Calculated properties

| compound | symmetry | case | method | remark | result |
|---|---|---|---|---|---|
| monoclinic hafnium oxide | P21/c | defect pair of Sr substituting for Hf and Zr substituting for Hf, charge -1, spin 1/2, about C1 symmetry, nucleus: O with 1 O at 2.09 Å and 4 Hf at 2.18 to 2.42 Å, 2.09 Å from the atom with the most spin | hybrid DFT (HSE06) | - | oxygen-17 hyperfine interaction tensor eigenvalue closest to zero -15.1 MHz; ¹⁷O A-tensor eigenvalue of intermediate magnitude -16.2 MHz; principal component of A(¹⁷O) with the largest absolute value -213 MHz; core spin-polarisation contribution to A_iso(¹⁷O) 56.2 MHz |
| clean Ag(111) | - | ordered monolayer of the phosphonic acid C4H11O3P (R-PO(OH)2 → RPO3* + H2, R = butyl), 3.97 molecules per nm², 2 per cell | r2SCAN+rVV10 on rev-vdW-DF2 geometries | not checked against measurements | per-molecule reaction energy ΔEr (from the uncoated surface and gaseous reactant, ΔEr < 0 favorable) -0.31 eV; substrate work function before coating 4.55 eV |
| alpha-Al2O3 | R-3c | Hf on Al's site next to a vacancy of O, charge -2, spin 1/2, about C1 symmetry, nucleus: Hf with 5 O at 2.10 to 2.33 Å, part of the defect and with the most spin | DD-PBE0 on HSE06 geometries | hardly checked against measurements for such a metal; the orbital term is left out, and may be large; the isotropic part lacks core polarization | Hf-177 isotropic HFCC -10.5 MHz; ¹⁷⁷Hf anisotropic hyperfine parameter b (A∥ = a + 2b) -12.9 MHz |
| clean Al(111) | - | ordered monolayer of the sulfonic acid C6H6O3S (R-SO3H → RSO3* + ½ H2, R = phenyl), 4.15 molecules per nm², 2 per cell | r2SCAN+rVV10 on rev-vdW-DF2 geometries | not checked against measurements; a thicker slab binds a little more weakly | per-molecule reaction energy ΔEr (from the uncoated surface and gaseous reactant, ΔEr < 0 favorable) -2.28 eV |
| reactant complex of the gas-phase oxidative addition Ir(hfac)(CO) + CH3OH → IrH(CH3O)(hfac)(CO) | - | singlet; hfac: hexafluoroacetylacetonate | ωB97X-D3(BJ) | - | r_O–H (bond cleaved in the reaction) 0.97 angstrom; Mayer bond index of the O-H bond that the reaction cleaves 0.93; r(Ir–O) for the bond made in the reaction 2.10 angstrom; MBO of the Ir–O bond that forms in the reaction 0.42; r(Ir–H) for the bond made in the reaction 2.51 angstrom; MBO of the Ir–H bond that forms in the reaction 0.00 |
| hydroxylated (101) face of α-cristobalite SiO2 with 4.9 OH nm⁻² present as single silanols | - | band of the O-H stretch of weakly hydrogen-bonded OH bonded to Hf and Si (one mode per cell) at the reacting site after the step Ga-O-H* + HfCl4 → Ga-O-HfCl3* + HCl (earlier: GaMe3 binds at O-H and loses Me as CH4, then H2O replaces the grafted group's Me with OH, releasing CH4 (twice)), 1.6 nm² cell | rev-vdW-DF2 | the product may have lower forms | mean bond distance of the stretching bonds 0.990 angstrom |
| monoclinic Hf0.5Zr0.5O2 of space group P21/c doped with Y at a 3.12% cation-site fraction and F at a 1.56% anion-site fraction | - | stress-free, one quasi-random Zr16Hf15YO63F cell | HSE06 on r2SCAN+rVV10 geometries | not checked against measurements | calculated energy band gap (counting any defect levels) 5.42 eV |
| polar orthorhombic ZrO2 (space group 29) with cation-site Sc at 12.5% and compensating O vacancies on 3.12% of the O sublattice | - | (001) film at -2% biaxial strain, one quasi-random Zr28Sc4O62 cell | r2SCAN+rVV10 | not checked against measurements; the polar phase is strongly distorted | unit-cell dimension a 5.127 angstrom; lattice parameter b 4.963 angstrom; c 5.162 angstrom |
| amorphous 1:2:1 indium-gallium-zinc oxide | - | O atom (bonded to 2 Ga and 1 Zn; 2.89 Å from the defect) at an O vacancy (charge 0; the missing O was bonded to 1 In and 2 Ga; nearest metals Ga at 1.4 Å, Ga at 1.5 Å, In at 3.3 Å, In at 3.4 Å and Ga at 3.5 Å) | DFT (r2SCAN) | such values missed their lab check; a learned potential made the glass; includes a lasting rearrangement of the glass | ¹⁷O NMR quadrupolar coupling parameter C_Q 5.47 MHz; EFG asymmetry parameter η 0.41 |
| surface reaction SiHCl3* → SiHCl2* + Cl* on silicon-terminated tetragonal MoSi2(112) precovered with 8.1 CO/nm² | - | 1.24 nm² cell | RPBE//rev-vdW-DF2 | the layer has a lower arrangement that the search missed; the barrier may be too high, as the path starts above the reactants' lowest state; the surface itself rearranges; counts from the reactant's rearranged layer; the top may be too high, as its layer is in a higher form than the reactant's; may include a further rebuilding of the surface; a lower path, on which other bonds change too, may exist | transition-state energy referenced to the vapor-phase reactant 1.48 eV |
| V_O + 2 F near the a-HfO2/a-InGaZnO4 interface | - | 5.7 Å into the amorphous HfO2 from interface 1 | hybrid DFT (HSE06) | one site in one model; a lower structure may be missing; includes a wider rearrangement of the stack; not checked against measurements | binding energy against dissociation into 2 free F atoms (positive = bound), with charge +2 conserved 5.77 eV; binding energy against dissociation into 2 free F atoms (positive = bound), at EF = EV of amorphous InGaZnO4 5.77 eV |
| molybdenite (molybdenum disulfide) | P63/mmc | defect pair of N substituting for S and a vacant S site, 2H polytype, at the measured lattice, charge 0, Cs but nearly C3v symmetry, local vibrational mode: the highest of 3 | hybrid DFT (HSE06) | - | ω_harm 703 1/cm |
| aqueous-phase reaction in which the HO2⁻ anion oxidizes the Si-H bond of a Si(SiH3)F2-H cluster used to model silicon | - | 3 further explicit waters, etchant at 1 mol/L, multistep oxidation | DLPNO-CCSD(T)/CBS//B3LYP-D4 plus ωB97M-V/SMD solvation | this method missed its lab check | Δ‡G at 25 °C (greatest increase from the reactants or any preceding local minimum) 62.2 kJ/mol; log10 of the per-bond transition state theory rate in s⁻¹ at 25 °C in 1 M etchant 1.9 |
| rhombohedral ZnInGaO4 (indium gallium zinc oxide) | R3m | Be substituting for Ga, ordered model, charge -1 | PBEsol (partly with r2SCAN force constants) + T-matrix | not checked against measurements; the defect's scattering is probably a little low; a charged defect's resonance can depend on the cell's size; the real, disordered material conducts heat much less well | first (lowest) phonon-scattering resonance frequency, from phase shifts, whether sharp or broad 3.7 THz |
| TiSi2 | Cmcm | Sc migration by the vacancy mechanism, on Ti's site, paired with a vacancy of Ti, axes a < c < b | RPBE on r2SCAN geometries | the same calculation in r2SCAN missed its lab check; an upper bound | diffusion activation energy at constant vacancy concentration 4.76 eV |
| initially clean Ru(0001) surface with Br at a coverage of 1.3 × 10¹⁴ cm⁻² | - | recoil ejection of Br from the surface, kick along the outward normal to the Br atom, which has 3 Br-Ru bonds to the surface and is outermost, 0.76 nm² cell at 0 K, one trajectory after a recoil of 3.94 eV | r2SCAN molecular dynamics | - | maximum force opposing ejection of the Br atom 1.95 eV/Å; height of the Br atom above its initial position when the force peaks 0.69 angstrom; zenith angle of the direction of travel as the ejected Br clears the surface 0 degrees; lateral translational energy of Br upon detachment from the surface 0.00 eV; slab kinetic energy at the moment of Br escape 0.07 eV; max. displacement in the slab as the Br gets clear 0.07 angstrom |